Calculated properties

An As$_{N}$-Ca$_{Ga}$ pair in wurtzite gallium mononitride in P6$_{3}$mc (charge +2, spin 1/2, about C1 symmetry, nucleus: N with 1 As at 1.88 Å, 2 Ga at 1.95 to 1.96 Å and 1 Ca at 2.22 Å, 1.88 Å from the atom with the most spin) was studied in hybrid DFT (HSE06), where its a$_{iso}$(¹⁴N) equals 4.53 MHz, its ¹⁴N anisotropic hyperfine constant b (A∥ = a + 2b) equals 5.81 MHz, its quadrupolar coupling constant C$_{Q}$ for nitrogen-14 equals 3.89 MHz, its nuclear quadrupole coupling asymmetry η equals 0.60, its integrated spin magnetization in the atom's Voronoi volume equals 0.099 electrons and its integrated s spin density inside the atomic PAW sphere equals 0.003 electrons. Within r²SCAN on HSE06 geometries, a Mg$_{B}$-V$_{B}$ pair in c-boron nitride (charge -1, spin 1/2, about C1 symmetry, nucleus: N with 3 B at 1.48 to 1.51 Å, 2.8 Å from the atom with the most spin) (remark: the ground state is unsure; in a test radical the isotropic part was over 25% off the all-electron value) is found to have an a$_{iso}$(¹⁴N) of 28.1 MHz and a ¹⁴N anisotropic hyperfine constant b (A∥ = a + 2b) of 12.1 MHz. A Ga$_{Al}$-V$_{Al}$ pair in wurtzite aluminium nitride in P6$_{3}$mc (charge 0, spin 3/2, about Cs symmetry, nucleus: N with 3 Al at 1.86 Å, 3.37 Å from the atom with the most spin) was studied in PBEsol on HSE06 geometries, where its a$_{iso}$(¹⁴N) equals 7.40 MHz, its ¹⁴N anisotropic hyperfine constant b (A∥ = a + 2b) equals 8.11 MHz, its quadrupolar coupling constant C$_{Q}$ for nitrogen-14 equals 3.44 MHz and its integrated spin magnetization in the atom's Voronoi volume equals 0.547 electrons. Within DD-PBE0 on HSE06 geometries, the point defect Bi$_{Si}$ in beta-trisilicon tetranitride (charge -2, spin 1/2, about Cs symmetry, nucleus: N with 3 Si at 1.73 to 1.77 Å, 3.06 Å from the atom with the most spin, mean of 2 alike) is found to have an a$_{iso}$(¹⁴N) of 6.27 MHz, a ¹⁴N anisotropic hyperfine constant b (A∥ = a + 2b) of 1.22 MHz, a quadrupolar coupling constant C$_{Q}$ for nitrogen-14 of -2.28 MHz and an integrated spin magnetization in the atom's Voronoi volume of 0.037 electrons. Within r²SCAN on HSE06 geometries, Mg on Al's site next to N on O's site in α-Al2O3 in R-3c (charge +1, spin 1/2, about C1 symmetry, nucleus: N with 1 O at 1.42 Å, 2 Al at 1.93 to 2.06 Å and 1 Mg at 2.15 Å, part of the defect and with the most spin) (remark: in a test radical the isotropic part was over 25% off the all-electron value) is found to have an a$_{iso}$(¹⁴N) of 54.5 MHz and a ¹⁴N anisotropic hyperfine constant b (A∥ = a + 2b) of 39.5 MHz.